First-principles data

* MnFeCl4 (C2/m, No. 12), freestanding sheet, 2-layer slab: rev-vdW-DF2 electronic density of states near the Fermi level (within about 0.2 eV) 0.663 states/eV per atom, spin polarization near the Fermi level -99.99 %, largest local spin magnetic moment μ_spin 4.411 Bohr magnetons
* FeCl2 (iron dichloride) (R-3m, No. 166): LDA (VWN) electronic density of states near the Fermi level (within about 0.2 eV) 0.833 states/eV per atom, mean Fermi speed 1.377 10⁵ m/s, spin polarization near the Fermi level -100 %, largest local spin magnetic moment μ_spin 3.491 Bohr magnetons; vs experiment: ordered moment = 4.4 μB (hexagonal, for Fe, neutron diffraction)
* CoSBr (Pmmn, No. 59): vdW-DF-cx electronic density of states near the Fermi level (within about 0.2 eV) 0.295 states/eV per atom
* NbW2 (I4/mmm), (001) surface, 4.8 Å film: GGA-PBE electronic density of states near the Fermi level (within about 0.2 eV) 2.038 states/eV per atom
* TaWN2 (P3m1, No. 156), (11-20) face, 4.5 Å thick layer: LDA electronic density of states near the Fermi level (within about 0.2 eV) 0.373 states/eV per atom
* rhombohedral elemental bismuth, (10-11) face, 7.6 Å thick layer: LDA (VWN) (remark: doubtful) electronic density of states near the Fermi level (within about 0.2 eV) 0.192 states/eV per atom
* ZrS (P4/nmm), (001) surface, 16.1 Å film: GGA-PBEsol electronic density of states near the Fermi level (within about 0.2 eV) 0.563 states/eV per atom
* TaWGeSi3 (Amm2, No. 38): optB86b-vdW electronic density of states near the Fermi level (within about 0.2 eV) 0.246 states/eV per atom
* HfTiSi2 (Pmc2_1, No. 26), (010) face, 15.3 Å thick layer: GGA-PBE electronic density of states near the Fermi level (within about 0.2 eV) 0.605 states/eV per atom
* GdPd3 (Pm-3m, No. 221): GGA-PBEsol (remark: doubtful) electronic density of states near the Fermi level (within about 0.2 eV) 0.444 states/eV per atom, spin polarization near the Fermi level -2.78 %
* YPbPS (P4/mmm): GGA-PBEsol electronic density of states near the Fermi level (within about 0.2 eV) 0.059 states/eV per atom
* Ta2C (ditantalum carbide), (10-10) slab, ~11 Å thick, outermost Ta replaced by W: rev-vdW-DF2 electronic density of states near the Fermi level (within about 0.2 eV) 0.572 states/eV per atom
* TiAs (titanium monoarsenide) (P6_3/mmc, No. 194), (11-20) face, 3.7 Å thick layer: GGA-PBE electronic density of states near the Fermi level (within about 0.2 eV) 0.691 states/eV per atom
* TiCu2 (Cmcm, No. 63), (001) face, 8.7 Å thick layer: LDA electronic density of states near the Fermi level (within about 0.2 eV) 0.678 states/eV per atom
* 3C-metallic silver, (111) face, 16.8 Å thick layer: LDA electronic density of states near the Fermi level (within about 0.2 eV) 0.289 states/eV per atom
* RuRhCo2 (P4/mmm): optB88-vdW electronic density of states near the Fermi level (within about 0.2 eV) 1.353 states/eV per atom, mean Fermi speed 3.273 10⁵ m/s, spin polarization near the Fermi level -18.65 %, largest local spin magnetic moment μ_spin 1.041 Bohr magnetons
* HfZrTaSe6 (Cm, No. 8), freestanding sheet, 1L: PBE+D3(BJ) electronic density of states near the Fermi level (within about 0.2 eV) 0.323 states/eV per atom
* ZrTiSi4 (F222), (110) surface, 6.4 Å film: LDA electronic density of states near the Fermi level (within about 0.2 eV) 0.541 states/eV per atom
* Au3In (Pmmn, No. 59): LDA electronic density of states near the Fermi level (within about 0.2 eV) 0.307 states/eV per atom
* NiCu2Al4 (R3m, No. 160), (11-20) face, 6.9 Å thick layer: r2SCAN+rVV10 electronic density of states near the Fermi level (within about 0.2 eV) 0.488 states/eV per atom
* Ta (elemental tantalum) (Im-3m, No. 229), (001) face, 11.5 Å thick layer: r²SCAN electronic density of states near the Fermi level (within about 0.2 eV) 0.921 states/eV per atom
* MnFe2Ni3 (Pmmm, No. 47): r²SCAN electronic density of states near the Fermi level (within about 0.2 eV) 0.583 states/eV per atom, spin polarization near the Fermi level -49.98 %, largest local spin magnetic moment μ_spin 3.412 Bohr magnetons
* Mo3B2 (P4/mbm, No. 127): GGA-PBE electronic density of states near the Fermi level (within about 0.2 eV) 0.543 states/eV per atom
* Ti2C (R-3m), (11-20) surface, 7.7 Å film: GGA-PBE electronic density of states near the Fermi level (within about 0.2 eV) 1.053 states/eV per atom